{"compound": "Cu", "space_group": "Fm-3m", "system": "Mg-H pair (Mg on Cu's site and interstitial H), 108-site supercell", "method": "RPBE on rescaled r2SCAN geometries", "remark": "not checked against measurements", "E_b of the most stable configuration found (E_b > 0 for attraction) [eV]": 0.006}
{"compound": "single Li atom on freestanding pristine hexagonal bilayer SiO₂", "method": "HSE06+rVV10 on r2SCAN+rVV10 geometries", "remark": "the same calculation in r2SCAN+rVV10 missed its lab check", "E_sheet + E_free atom − E_sheet+atom at the most stable site [eV]": 0.23, "energy of the transition state for crossing the sheet, with the free atom as zero [eV]": 0.27}